Rb₂FeO₃ (space group #63) by r²SCAN+U -> net magnetic moment μ 0.00 Bohr magnetons per atom
CsRbS (space group #216) by r2SCAN -> net magnetic moment μ 0.00 Bohr magnetons per atom